Calculated properties

At the transition-state theory on optB88-vdW//r2SCAN+rVV10 (no better than guessing on published processes) level, the initial uptake of tricarbonyl(trimethylenemethane)ruthenium after the inhibitor butylamine (100 Pa; a layer with a one-molecule gap in each cell wherever it stays) on bare Ru(0001) vs. a-SiO2 (4.1 OH/nm²) (precursor at 10 Pa) (remark: r2SCAN+rVV10 missed its lab check on sticking probabilities; first steps on ideal surfaces, not a film's selectivity; one patch of a glass that a learned potential made; the reference surface relaxed to a lower form; the slab has a lower form; this approach missed its lab check on selectivity; uptake on Ru(0001) may be too high) shows a log10 of the uptake rate on Ru(0001) over that on SiO2 (150 °C) of 4.6.
At the LAK on r2SCAN geometries level, an O atom (bonded to 1 In and 2 Ga; 3.91 Å from the defect) at interstitial H (charge +1; as a hydroxyl; nearest metals Ga at 2.5 Å, In at 2.7 Å, Zn at 3.0 Å, In at 3.2 Å and Ga at 3.6 Å) in a-InGaZnO4 model prepared by cooling at 270 K/ps (remark: such values missed their lab check; a learned potential made the glass) shows a quadrupole coupling C_Q of ¹⁷O of 4.50 MHz.
According to r2SCAN+rVV10, monoclinic ZrO2 of space group P21/c doped with Gd (6.25% of cation sites) and Sc (6.25% of cation sites), compensated by vacancies on 3.12% of O sites (stress-free, one quasi-random Zr28Gd2Sc2O62 cell) has a mean static permittivity (at fixed strain) of 19.4, a lowest principal static permittivity (at fixed strain) of 16.7, a middle principal static permittivity (at fixed strain) of 19.8 and a highest principal static permittivity (at fixed strain) of 21.6.
At the PBEsol ΔSCF on r2SCAN geometries level, a Ti atom (bonded to 4 N at 2.02 to 2.20 Å and 2 O at 2.07 to 2.23 Å; 2.2 Å from the defect's centre; in the electrode's outer plane) at an N vacancy (in the electrode's outer plane) in a stack of TiN(001)–amorphous HfO2–TiN(001) junction with O added at an areal density of 5.2 nm⁻² (remark: atoms' shifts narrowly missed their lab check; one small model of the interface; the stack has a lower, rebuilt form; atoms move off their sites) shows a core-level Ti 2p3/2 binding energy (from the Fermi level, calibrated to one measured line) of 456.32 eV, a core-level Ti 2p binding-energy shift (relative to the mean line inside the electrode without the defect) of 0.81 eV, an initial-state part of the Ti 2p shift (relative to the mean line inside the electrode without the defect) of 1.00 eV and a final-state (screening) part of the Ti 2p shift (relative to the mean line inside the electrode without the defect) of -0.19 eV.
According to optB88-vdW//rev-vdW-DF2, SiH2N(C(CH3)(NCH(CH3)2))(CH(CH3)2)(ads) on Cu(111) (remark: the same calculation in rev-vdW-DF2 missed its lab check) has a formation energy (against CH4(g), NH3(g), SiH4(g) and H2(g)) of 5.04 eV.
According to ωB97M-V//ωB97X-D3(BJ), the protonolysis reaction SiH(CH3)3(g) + HCl(g) → SiHCl(CH3)2(g) + CH4(g) has a reaction enthalpy at 298 K of -107.8 kJ/mol, a Gibbs energy of reaction at 100 °C and 1 bar of -109.2 kJ/mol, a Gibbs energy of reaction at 200 °C and 1 bar of -109.3 kJ/mol, a Gibbs energy of reaction at 300 °C and 1 bar of -109.3 kJ/mol and a Gibbs energy of reaction at 400 °C and 1 bar of -109.1 kJ/mol.
According to rev-vdW-DF2, the reaction Ru(C2H5)Cp(CO)* → RuCp(CO)* + C2H5* on Ru(10-11) (remark: the barrier may be far too high, as the path may not begin at the reactant's lowest pose; the path may not begin at the reactant's pose) has a Ru-C distance in the transition state (breaking bond) of 2.36 Å, a magnitude of the transition state's imaginary frequency (rigid slab) of 260 cm-1, a net Bader charge on the adsorbate in the transition state of -0.80 e and a zero-point correction to the forward barrier of -0.09 eV.
According to harmonic transition-state theory on r2SCAN+rVV10//rev-vdW-DF2, the formation of MoO2Cl* and HCl* from MoO2Cl2* and H* on Si-terminated MoSi2(10-11) (hexagonal phase) (remark: the same calculation in rev-vdW-DF2 missed its lab check on barriers; the saddle is only one stage's, and another may be higher; DFT didn't follow the whole path) has a log10 of the forward rate constant in s⁻¹ (200 °C, per site at unit coverages) of -4.0, a log10 of the forward rate constant in s⁻¹ (300 °C, per site at unit coverages) of -0.9, a log10 of the forward rate constant in s⁻¹ (400 °C, per site at unit coverages) of 1.3 and a log10 of the backward rate constant in s⁻¹ (300 °C, per site at unit coverages) of 8.2.
At the HSE06 hybrid DFT level, defect complex of Ge_Zn and H near the interface of amorphous Al2O3 on amorphous InGaZn4O7 (2.3 Å into the amorphous InGaZn4O7 from interface 1) (remark: one site in one model; includes a wider rearrangement of the stack; not checked against measurements) shows a binding energy (positive if bound) relative to interstitial H 6.9 Å into the amorphous InGaZn4O7 (Fermi level at the CBM of amorphous InGaZn4O7) of -0.67 eV.
According to DD-r2SCAN, the point defect Rh_i in monoclinic HfO2 (space group P2_1/c) (net spin 1 μB at charge +4 and 0 μB at charge +3) (remark: an unsure charge correction; such values missed their lab check) has a vertical emission energy if radiative (electron capture at charge +4) of 5.15 eV.
According to rev-vdW-DF2, CH3CHCH2N(CH3)CH3 adsorbed on Ni/Si-terminated NiSi(111) has a net Bader charge on the adsorbate of -0.54 e, a work function change on adsorption (one adsorbate per 1.16 nm²) of -0.99 eV and a highest harmonic wavenumber of the adsorbate of 3031 cm-1.
At the DFT (PBEsol) level, Co2CaSi2 (space group I4/mmm) (r2SCAN structure) shows a mean Fermi velocity of 5.06 ×10⁵ m/s.
At the DFT (PBEsol) level, diffusion of the interstitial C along the Σ3 (111)[1-10] symmetric tilt grain boundary in CsCl-type NiAl (remark: not checked against measurements) shows a migration barrier (along [1-10]) of 0.85 eV, a migration barrier (along [11-2]) of 0.85 eV, a migration barrier in the easiest direction minus the bulk's of 0.43 eV and a migration barrier in the easiest direction minus the bulk's, plus the segregation energy of -0.78 eV.
At the RPBE level, S substituting for Si at the Σ3 (111)[1-10] symmetric tilt grain boundary in fluorite NiSi2 (one solute atom per 0.88 nm²) (remark: not checked against measurements) shows a Rice-Wang change in the work of separation per solute atom (negative if embrittling) (solute at its most stable site on either fracture surface) of 0.07 eV.
At the harmonic transition-state theory on r2SCAN+rVV10//rev-vdW-DF2 level, the reaction TiCpCl3* + H* → TiCl3* + CpH* on N/Ti-terminated TiN(100) (remark: the same calculation in rev-vdW-DF2 missed its lab check on barriers; the saddle is only one stage's, and another may be higher; a lower minimum lies just before the saddle; DFT didn't follow the whole path) shows a log10 of the forward rate constant in s⁻¹ (200 °C, per site at unit coverages) of 7.5, a log10 of the forward rate constant in s⁻¹ (300 °C, per site at unit coverages) of 8.2 and a log10 of the forward rate constant in s⁻¹ (400 °C, per site at unit coverages) of 8.8.
According to r2SCAN meta-GGA, W migration by the vacancy mechanism in Ta (space group Im-3m) (on Ta's site, paired with a vacancy of Ta) (remark: not checked against measurements) has a migration barrier (in all three dimensions) of 1.52 eV, a top of the highest hop in which the guest moves (above the lowest guest-vacancy pair) of 1.52 eV and a solute-vacancy binding energy (positive if they attract) of 0.10 eV.
At the RPBE + transition-state theory with r2SCAN vibrations level, TiAl3 (space group I4/mmm) (stoichiometric crystal, D022 structure) (remark: the same calculation in r2SCAN missed its lab check on diffusion in compounds) shows a Arrhenius activation energy at 300 °C of the net-transport (not tracer) diffusivity of whole formula units (in the basal plane) of 3.90 eV, a log10 of the net-transport (not tracer) diffusivity of whole formula units in cm²/s at 100 °C (in the basal plane) of -52.1, a log10 of the net-transport (not tracer) diffusivity of whole formula units in cm²/s at 300 °C (in the basal plane) of -33.7 and a log10 of the net-transport (not tracer) diffusivity of whole formula units in cm²/s at 400 °C (in the basal plane) of -28.6.
At the r2SCAN+rVV10 level, the polar Pca2₁ phase of Hf0.5Zr0.5O2 with 6.25 cat.% Ga and compensating vacancies on 1.56% of O sites (clamped to the polar phase's (111) plane at -1% biaxial strain, in its own lowest orientation, one quasi-random Hf15Zr15Ga2O63 cell) shows a volume per cation site of 32.99 Å³ and a mean in-plane stress (positive if tensile) of -3.7 GPa.
According to DD-PBE0 on HSE06 geometries, Ge on Si's site next to interstitial O in beta-Si3N4 (space group P63/m) (charge -1, spin 1/2, about C1 symmetry, nucleus: Si with 1 O at 1.76 Å and 4 N at 1.77 to 1.90 Å, 1.76 Å from the atom with the most spin) (remark: this charge is never the stable one; the isotropic part lacks core polarization) has an isotropic ²⁹Si hyperfine coupling a of 29.1 MHz and an axial ²⁹Si hyperfine coupling b (A∥ = a + 2b) of -0.57 MHz.
At the HSE06 hybrid DFT level, the point defect Zn_i in c-In2O3 (charge +2) shows a distance from Zn to In (the 2nd to 4th nearest In) of 2.66 Å and a stretching force constant between Zn and In (the 2nd to 4th nearest In) of 5.5 eV/Å².
According to RPBE on r2SCAN+rVV10 geometries, one Al atom on free-standing pristine graphene, at 4% biaxial tension (remark: the same calculation in r2SCAN+rVV10 missed its lab check) has a binding energy (at its deepest site, against the free atom, positive if bound) of 0.98 eV and an energy relative to the free atom (at the transition state for passing through) of 6.55 eV.
At the transition-state theory on ωB97M-V//r2SCAN+rVV10 level, the reaction [CH3O3S]* + HfCl4 → Cl* + [CH3O3S]HfCl3 at a full inhibitor layer of methanesulfonic acid (bound by MeSO3H + OH* → CH3SO3* + H2O; 3.4 per nm²) on a-SiO2 with an OH site density of 4.1 sites/nm² (1.45 nm² cell, gas at 10 Pa) (remark: not checked against measurements; one patch of a glass that a learned potential made; the slab has a lower form; with estimated vibrations) shows a log10 of the net rate per site in s⁻¹, ignoring competing reactions (150 °C) of -3.0, a log10 of the net rate per site in s⁻¹, ignoring competing reactions (250 °C) of -0.4 and a log10 of the net rate per site in s⁻¹, ignoring competing reactions (350 °C) of -0.5.
According to r2SCAN meta-GGA, an In atom (bonded to 5 O; 3.20 Å from the defect) at interstitial H (charge -1; as H on metal; nearest metals In at 1.9 Å, In at 1.9 Å, Ga at 2.8 Å, Ga at 2.9 Å and In at 3.2 Å) in amorphous mixed oxide of indium, gallium and zinc in the atomic proportions 4:2:3 (remark: such values missed their lab check, which had only other elements; a learned potential made the glass; usually not the lowest form at this charge) has a quadrupole coupling C_Q of ¹¹⁵In of 200 MHz and a field-gradient asymmetry η of 0.77.
At the scalar-relativistic LDA level, an isolated system of one neutral zinc atom and one neutral tungsten atom (lowest electronic state found, relative to the separate atoms) (remark: not checked against measurements) shows an interaction energy (0.35 Å apart) of 7780.1 eV, an interaction energy (0.4 Å apart) of 5244.7 eV, an interaction energy (0.45 Å apart) of 3666.4 eV, an interaction energy (0.5 Å apart) of 2631.4 eV, an interaction energy (0.6 Å apart) of 1399.9 eV and an interaction energy (0.7 Å apart) of 758.6 eV.